Simulation summary

- (0001) surface of β-Si3N4 bearing 6.0 NH2 and 6.0 NH per square nanometer, band of the N-H stretch of weakly hydrogen-bonded NH bonded to two Si (one mode per cell) at the reacting site before the step N-H* + N-HfCl3* → (N)2HfCl2* + HCl (earlier: HfCl4 binds at N-H and loses Cl as HCl), supercell cross-section 1.5 nm²: PBEsol mean length of the bonds involved in the stretch 1.026 Å